Computed values

Crystal	Space group	Case	Functional	Surface formation energy [J m⁻²]
(0 0 1)-oriented W$_{2}$Mo surface	Fmmm, #69	6.7 Å thick	PET-OMAD-S (machine-learned potential)	3.52
(11$\bar{2}$0)-oriented InGa$_{2}$Al$_{2}$Sb$_{5}$ surface	R3m, #160	4.4 Å thick	PBEsol	0.46